| Crystal | Symmetry | experiment | Functional | Calculated band gap [eV] |
|---|---|---|---|---|
| In2TeS4 | No. 87 | - | HSE | 2.39 |
| CuBO2 | No. 122 | - | HSE | 2.89 |
| BiSnF5 | Pc | - | r2SCAN+rVV10 | 3.73 |
| InCrO3 | No. 161 | - | HSE | 3.55 |
| NaSrOsSiO6 | F-43m | - | HSE | 2.16 |
| MgGeP2 | No. 33 | MgGeP2 (sphalerite, F-43m): band gap 2.0 eV | r²SCAN | 1.70 |
| Mn4Ir2Si | Pmmm | - | r²SCAN | 0.00 |
| LaTaReO6 | No. 118 | - | r²SCAN | 0.81 |
| Sb2Se3 | No. 157 | Sb2Se3 (Pnma): band gap 1.2 eV (300 K) | HSE | 1.38 |
| Li3MgNi3RuO8 | No. 3 | - | HSE | 1.95 |
| Mg2InO4 | P1 | - | r²SCAN | 0.72 |
| Rb2HgO2 | No. 139 | - | HSE | 3.52 |